{"formula": "Cd4TeS3", "sg": "P-43m", "case": "+0.8% uniaxial strain along [111]", "xc": "DFT-LDA", "electron effective mass m* [m0]": 0.07}
{"formula": "Li2ZnTiH8", "sg": "P-1", "case": "+3% uniaxial strain along [001]", "xc": "mBJ", "remark": "doubtful", "electron effective mass m* [m0]": 1.54}
{"formula": "indium aluminum gallium selenide In3AlGa2Se6", "case": "two-dimensional (2D) nanosheet", "xc": "GLLB-SC", "electron effective mass m* [m0]": 0.21}
{"formula": "AlBN2", "sg": "P-3m1", "case": "3 GPa", "xc": "revPBE+D3(BJ)", "electron effective mass m* [m0]": 0.52}
{"formula": "cubic LaAlO3", "sg": "Pm-3m", "case": "(001) in-plane biaxial strain of -0.8%", "xc": "r²SCAN+D4", "electron effective mass m* [m0]": 0.53}
{"formula": "BaMgF2Cl2", "sg": "Cm", "xc": "DFT (PBE)", "electron effective mass m* [m0]": 1.05}
{"formula": "SiGeP2O", "sg": "P21", "case": "+1.5% biaxial strain in the (010) plane, other dimensions held", "xc": "r2SCAN meta-GGA", "electron effective mass m* [m0]": 0.46}
{"formula": "cubic GeTiO3", "xc": "r2SCAN meta-GGA", "electron effective mass m* [m0]": 0.29}